r2SCAN gives orthorhombic SrGa2Br5F [P2_12_12_1, No. 19] a cell volume per atom of 30.6 Å^3/atom.
r2SCAN+rVV10 gives rhombohedral Cs6PtPb8 [R-3, No. 148] a cell volume per atom of 45.6 Å^3/atom.
r2SCAN gives hexagonal B2O3 [P6_1, No. 169] a formation enthalpy of -2.46 eV/atom. As measured, B2O3 (phase not stated) has a formation enthalpy of -1273 kJ/mol (298 K).
r2SCAN+rVV10 predicts that tetragonal YSnTe2Se2 [P4/nmm, No. 129] has a net magnetic moment μ of 0.00 μB/atom.